DFT results

trigonal LaSc₂NO₂ (P-3m1); SevenNet-l3i5 (machine-learned potential); volume 13.3 Å³/atom
Ga6Al2P5Sb3 (R3m), neutral Ga-on-Al antisite (site 2 of 2), 48-atom cell; TM; calculated gap between filled and empty levels 0.000 eV
monoclinic Hg₆TeSSe₄ (Cm); r2SCAN meta-GGA; shear modulus (Hill average) 13.26 GPa; Young's modulus (Hill average) 36.46 GPa; energy of mixing from Hg3SSe2 and Hg3TeSe2 in the Cmc21 structure 4.912 meV/atom; Poisson's ratio (Hill average) 0.375; longitudinal speed of sound in a polycrystal 2.929 km/s; transverse speed of sound in a polycrystal 1.309 km/s
W3MoSe7Te (Pm), Cl substituting for Se (site 5 of 7), 1 in 28; SG4 (remark: doubtful: it includes the strain energy of another functional's geometry); substitution energy 1.30 eV